- bare TiN(100), full inhibitor layer of pinacolborane (bound by HBpin → HBpin*), 1.78 nm² cell, 2.2 molecules per nm²: r2SCAN+rVV10 (remark: its electronic state is in doubt) work function φ 2.29 eV
- bare Ru(0001), reaction RuO4 → RuO3* + O* at a full inhibitor layer of 1-octanethiol (bound by OctSH → C8H17S* + ½ H2; 5.7 per nm²), less one molecule per cell,, 1.57 nm² cell, gas at 10 Pa: transition-state theory on r2SCAN+rVV10 (remark: not checked against measurements; from a constrained structure, not a true saddle; the product can fall back, so it assumes a further step that takes 1 s; the reference layer relaxed to a lower form; with estimated vibrations) log₁₀ of the net reaction rate per surface site (s⁻¹) at 150 °C, side reactions ignored 2.8, log₁₀ of the net reaction rate per surface site (s⁻¹) at 250 °C, side reactions ignored 2.4, log₁₀ of the net reaction rate per surface site (s⁻¹) at 350 °C, side reactions ignored 2.1